Ni$_2$CuSn(100) surface (space group Ama2), 4.2-Å-thick slab
functional: DFT (PBE)
remark: doubtful
density of states within about 0.2 eV of the Fermi level: 0.678 states/eV per atom

PtPdSi2 (space group P21/m), (010) surface, 7.1 Å film
functional: vdW-DF-cx
density of states within about 0.2 eV of the Fermi level: 0.357 states/eV per atom

SbP$_2$ (space group P2$_1$/m), freestanding sheet, 2-layer slab
functional: DFT-LDA
density of states within about 0.2 eV of the Fermi level: 0.208 states/eV per atom

ThPb, (11-20)-oriented film, approximately 9 Å thick
functional: r2SCAN meta-GGA
density of states within about 0.2 eV of the Fermi level: 0.745 states/eV per atom

YCI (space group C2/m), freestanding sheet, 2-layer slab
functional: DFT-LDA
density of states within about 0.2 eV of the Fermi level: 0.256 states/eV per atom

W$_2$Mo(001) surface (space group I4/mmm), 4.7-Å-thick slab
functional: BLYP
density of states within about 0.2 eV of the Fermi level: 1.982 states/eV per atom

W$_5$Mo$_2$(100) surface (space group Fmmm), 7.9-Å-thick slab
functional: DFT (PBEsol)
density of states within about 0.2 eV of the Fermi level: 1.003 states/eV per atom

Pd(001) surface (space group Fm-3m), 5.8-Å-thick slab
functional: DFT (PBE)
density of states within about 0.2 eV of the Fermi level: 2.175 states/eV per atom